DFT results

Q: What does vdW-DF-cx give for ScAl<sub>3</sub>O<sub>6</sub> (Cm, monoclinic) (remark: doubtful)?
A: The mean electron mass is 1.38 m_e.

Task: estimate the PBE result for LaSn<sub>2</sub>Pb (P4/mmm, tetragonal).
Answer: lattice constant a 4.876 Å, lattice constant c 4.864 Å, density 8.379 g/cm³ and mean distance to the nearest neighbour 3.444 Å